{"formula": "α-cristobalite SiO2(101) with 4.9 single silanols per nm²", "case": "etch step (*CH2)(*O)2SiF + H2O(g) → (*CH2)(*O)SiF(OH) + *OH (H2O breaking the Si-O back bond; CH2 in place of one of the site's O neighbours), 1.63 nm² cell", "xc": "r²SCAN+rVV10", "final-state length of the newly formed Si–O bond [angstrom]": 1.64, "final-state length of the newly formed O–H bond [angstrom]": 0.98}